When the reaction N-H* + MoO2Cl2 → N-MoO2Cl* + HCl at a full inhibitor layer of butanoic acid (bound by nPrCOOH + NH2* → C4H7O2* + NH3; 4.3 per nm²) on amorphous Si3N4 with 4.3 NH2 and 4.3 NH per nm² (1.16 nm² cell, gas at 10 Pa) is calculated with transition-state theory on HSE06-D3(BJ)//r2SCAN+rVV10 (remark: not checked against measurements; its edge-sharing tetrahedra may be unusually reactive; one patch of a glass that a learned potential made; the slab has a lower form; with estimated vibrations), the log10(net TOF / s⁻¹) at 250 °C, without competing reactions is -4.2, the log10(net TOF / s⁻¹) at 400 °C, without competing reactions is -3.4 and the log10(net TOF / s⁻¹) at 550 °C, without competing reactions is -2.8.

We ran transition-state theory on r2SCAN+rVV10 on the reaction HfCp(NMe2)3 → C11H22HfN3* + H* (by C-H scission; HfCp(NMe2)3 = (cyclopentadienyl)tris(dimethylamido)hafnium) at a full inhibitor layer of 1-hexyne (bound by BuCCH → C6H9* + ½ H2; 6.3 per nm²) on pristine Ru(0001) (1.57 nm² periodic slab, gas held at 10 Pa) (remark: not checked against measurements; from a constrained structure, not a true saddle; the final products' energy is unknown; with estimated vibrations) and found that its log10(net TOF / s⁻¹) at 150 °C, without competing reactions is -101.9, its log10(net TOF / s⁻¹) at 250 °C, without competing reactions is -83.8 and its log10(net TOF / s⁻¹) at 350 °C, without competing reactions is -71.4.

We ran transition-state theory on optB88-vdW//r2SCAN+rVV10 on the reaction [CHO2]* + MoCl5 → Cl* + [CHO2]MoCl4 at a full inhibitor layer of HCOOH (bound by HCOOH + OH* → CHO2* + H2O; 4.1 per nm²) on amorphous SiO2 with 4.1 OH per nm² (1.45 nm² cell, gas at 10 Pa) (remark: not checked against measurements; an unconfirmed saddle; one patch of a glass that a learned potential made; the slab has a lower form; with estimated vibrations) and found that its log10(net TOF / s⁻¹) at 250 °C, without competing reactions is -2.0, its log10(net TOF / s⁻¹) at 400 °C, without competing reactions is -1.7 and its log10(net TOF / s⁻¹) at 550 °C, without competing reactions is -1.5.

We ran transition-state theory on r2SCAN+rVV10 on the reaction MoO2Cl2 → MoO2Cl* + Cl* at a full inhibitor layer of phenol (bound by phenol → C6H5O* + ½ H2; 2.6 per nm²) on pristine Mo(110) (1.54 nm² periodic slab, gas held at 10 Pa) (remark: not checked against measurements; from a constrained structure, not a true saddle; the product can fall back, so it assumes a further step that takes 1 s; with estimated vibrations) and found that its log10(net TOF / s⁻¹) at 250 °C, without competing reactions is -11.5, its log10(net TOF / s⁻¹) at 400 °C, without competing reactions is -12.1 and its log10(net TOF / s⁻¹) at 550 °C, without competing reactions is -12.5.

We ran transition-state theory on HSE06-D3(BJ)//r2SCAN+rVV10 on the reaction [C4H9S]* + MoO2Cl2 → Cl* + [C4H9S]MoO2Cl at a full inhibitor layer of butanethiol (bound by BuSH + OH* → C4H9S* + H2O; 3.3 per nm²), less one molecule per cell, on amorphous HfO2 with 6.7 OH per nm² (1.19 nm² cell, gas at 10 Pa) (remark: not checked against measurements; from a constrained structure, not a true saddle; one patch of a glass that a learned potential made; the constraint may raise the top; with estimated vibrations) and found that its log10(net TOF / s⁻¹) at 250 °C, without competing reactions is 3.3, its log10(net TOF / s⁻¹) at 400 °C, without competing reactions is 3.7 and its log10(net TOF / s⁻¹) at 550 °C, without competing reactions is 3.8.

When the reaction Mo(cht)(CO)3 → C10H7MoO3* + H* (by C-H scission; Mo(cht)(CO)3 = tricarbonyl(cycloheptatriene)molybdenum) at a full inhibitor layer of trimethoxy(propyl)silane (bound by Si(nPr)(OMe)3 → SiC5H13O2* + CH2O* + ½ H2; 2.0 per nm²), less one molecule per cell, on pristine W(110) (1.48 nm² periodic slab, gas held at 10 Pa) is calculated with transition-state theory on rev-vdW-DF2//r2SCAN+rVV10 (remark: not checked against measurements; assumes that the H is carried off; the reference layer relaxed to a lower form; with estimated vibrations), the log10(net TOF / s⁻¹) at 150 °C, without competing reactions is -2.1, the log10(net TOF / s⁻¹) at 250 °C, without competing reactions is 0.8 and the log10(net TOF / s⁻¹) at 350 °C, without competing reactions is 2.7.

When the reaction Hf(NMe2)4 → Hf(NMe2)3* + NMe2* (Hf(NMe2)4 = tetrakis(dimethylamido)hafnium) at a full inhibitor layer of 3-hexyne (bound by hexyne → C6H9* + ½ H2; 3.4 per nm²) on pristine Co(0001) (1.47 nm² periodic slab, gas held at 10 Pa) is calculated with transition-state theory on rev-vdW-DF2//r2SCAN+rVV10 (remark: not checked against measurements; from a constrained structure, not a true saddle; the final products' energy is unknown; with estimated vibrations), the log10(net TOF / s⁻¹) at 150 °C, without competing reactions is -42.1, the log10(net TOF / s⁻¹) at 250 °C, without competing reactions is -35.1 and the log10(net TOF / s⁻¹) at 350 °C, without competing reactions is -30.3.

We ran transition-state theory on optB88-vdW//r2SCAN+rVV10 on the reaction Si(nPr)(OMe)3 → Si(nPr)(OMe)2* + OMe* (Si(nPr)(OMe)3 = trimethoxy(propyl)silane) on amorphous TiO2 with 4.1 OH/nm² (1.46 nm² periodic slab, gas held at 10 Pa) (remark: r2SCAN+rVV10 missed its lab check on sticking probabilities; one patch of a glass that a learned potential made; the product can fall back, so it assumes a further step that takes 1 s) and found that its log10(net TOF / s⁻¹) at 150 °C, without competing reactions is 1.0, its log10(net TOF / s⁻¹) at 250 °C, without competing reactions is -2.0, its log10(net TOF / s⁻¹) at 350 °C, without competing reactions is -4.4 and its log10(net TOF / s⁻¹) at 450 °C, without competing reactions is -6.1.

When the reaction [CH3O3S]* + MoCl5 → Cl* + [CH3O3S]MoCl4 at a full inhibitor layer of methanesulfonic acid (bound by MeSO3H + OH* → CH3SO3* + H2O; 3.6 per nm²) on amorphous Al2O3 with 7.2 OH per nm² (1.11 nm² cell, gas at 10 Pa) is calculated with transition-state theory on r2SCAN+rVV10 (remark: not checked against measurements; from a constrained structure, not a true saddle; in the adsorbed product the ligand only bridges to the surface; one patch of a glass that a learned potential made; the slab has a lower form; the true top may be higher; with estimated vibrations), the log10(net TOF / s⁻¹) at 250 °C, without competing reactions is -5.3, the log10(net TOF / s⁻¹) at 400 °C, without competing reactions is -4.7 and the log10(net TOF / s⁻¹) at 550 °C, without competing reactions is -4.2.

When the reaction [CH3O]* + RuCp2 → C5H5* + [CH3O]Ru(C5H5)* (RuCp2 = bis(cyclopentadienyl)ruthenium) at a full inhibitor layer of trimethoxy(propyl)silane (bound by Si(nPr)(OMe)3 → SiC5H13O2* + CH3O*; 1.7 per nm²), less one molecule per cell, on pristine TiN(100) (1.78 nm² periodic slab, gas held at 10 Pa) is calculated with transition-state theory on rev-vdW-DF2//r2SCAN+rVV10 (remark: not checked against measurements; from a constrained structure, not a true saddle; the constraint may raise the top; with estimated vibrations), the log10(net TOF / s⁻¹) at 150 °C, without competing reactions is -34.7, the log10(net TOF / s⁻¹) at 250 °C, without competing reactions is -28.0 and the log10(net TOF / s⁻¹) at 350 °C, without competing reactions is -23.4.

We ran transition-state theory on rev-vdW-DF2//r2SCAN+rVV10 on the reaction [C4H9S]* + Ru(EtCp)2 → EtCp* + [C4H9S]Ru(EtCp) (Ru(EtCp)2 = bis(ethylcyclopentadienyl)ruthenium) at a full inhibitor layer of butanethiol (bound by BuSH + OH* → C4H9S* + H2O; 5.6 per nm²) on Cu2O(100) surface bearing 5.6 bridging OH groups per nm², representing the native oxide of copper (1.43 nm² periodic slab, gas held at 10 Pa) (remark: not checked against measurements; a surface atom is drawn up, over an unknown barrier; an inhibitor lifts off the surface, over an unknown barrier; crowded by its periodic images; from a constrained structure, not a true saddle; the final products' energy is unknown; with estimated vibrations) and found that its log10(net TOF / s⁻¹) at 150 °C, without competing reactions is -67.7, its log10(net TOF / s⁻¹) at 250 °C, without competing reactions is -54.9 and its log10(net TOF / s⁻¹) at 350 °C, without competing reactions is -46.1.

We ran transition-state theory on HSE06-D3(BJ)//r2SCAN+rVV10 on the reaction Ru(tmm)(CO)3 → Ru(tmm)(CO)2* + CO (Ru(tmm)(CO)3 = tricarbonyl(trimethylenemethane)ruthenium) at a full inhibitor layer of (dimethylamino)trimethylsilane (bound by SiMe3(NMe2) + H* → SiC3H9* + C2H7N; 3.9 per nm²) on amorphous Ta2O5 with 4.7 OH/nm² (1.27 nm² periodic slab, gas held at 10 Pa) (remark: not checked against measurements; from a constrained structure, not a true saddle; one patch of a glass that a learned potential made; the final products' energy is unknown; the slab has a lower form; with estimated vibrations) and found that its log10(net TOF / s⁻¹) at 150 °C, without competing reactions is -68.3, its log10(net TOF / s⁻¹) at 250 °C, without competing reactions is -55.4 and its log10(net TOF / s⁻¹) at 350 °C, without competing reactions is -46.7.

We ran transition-state theory on HSE06-D3(BJ)//r2SCAN+rVV10 on the reaction Si-H* + B2H6 → Si-B2H5* + H2 on Si(110) surface with each topmost Si atom capped by one hydrogen atom (1.25 nm² periodic slab, gas held at 10 Pa) (remark: r2SCAN+rVV10 missed its lab check on sticking probabilities; a lower path may exist) and found that its log10(net TOF / s⁻¹) at 150 °C, without competing reactions is -15.6, its log10(net TOF / s⁻¹) at 250 °C, without competing reactions is -12.3, its log10(net TOF / s⁻¹) at 350 °C, without competing reactions is -10.0 and its log10(net TOF / s⁻¹) at 450 °C, without competing reactions is -8.4.

We ran transition-state theory on r2SCAN+rVV10 on the reaction O-H* + Ru(tmm)(CO)3 → O-Ru(CO)3(tmm·H)* (Ru(tmm)(CO)3 = tricarbonyl(trimethylenemethane)ruthenium) at a full inhibitor layer of bis(dimethylamino)dimethylsilane (bound by SiMe2(NMe2)2 + H* → SiC4H12N* + C2H7N; 2.3 per nm²), less one molecule per cell, on hydroxylated monoclinic ZrO2(-111), with 4.5 bridging OH per nm² (1.33 nm² cell, gas at 10 Pa) (remark: not checked against measurements; the product can fall back, so it assumes a further step that takes 1 s; with estimated vibrations) and found that its log10(net TOF / s⁻¹) at 150 °C, without competing reactions is -10.0, its log10(net TOF / s⁻¹) at 250 °C, without competing reactions is -10.7 and its log10(net TOF / s⁻¹) at 350 °C, without competing reactions is -11.1.